Computed values

| compound | system | method | remark | equilibrium charge state at E<sub>F</sub> = E<sub>VBM</sub> of Ge [e] | stable charge state at the Ge CBM [e] |
|---|---|---|---|---|---|
| •Ge≡O3 defect near the GeO<sub>2</sub>/Ge(001) interface | distance from interface 2 into the amorphous GeO<sub>2</sub>: 3.6 Å | TASK | one site in one model; shallow levels aren't counted | 0.00 | -1 |
| a Ge dangling bond (backed by three Ge) near the interface of HfO2 on Ge(001) | 0.4 Å into the Ge from interface 1, the upper (001) face of Ge against HfO2 | HISS | one site in one model; shallow levels aren't counted | 0.00 | -1 |
| dangling bond of Ge3≡Ge• type near the Ge(001)/SiO<sub>2</sub> interface | distance from interface 1 into the Ge: 0.7 Å | HISS | one site in one model; shallow levels aren't counted | 0.00 | -1 |
| germanium dangling bond with two Ge neighbors and one O neighbor, near the interface between Ge(001) and Al<sub>2</sub>O<sub>3</sub> | in the germanium layer, 0.2 Å away from interface 2 with Al<sub>2</sub>O<sub>3</sub>, bottom (001) face | DFT-HSE06 | one site in one model; shallow levels aren't counted | 1 | -1 |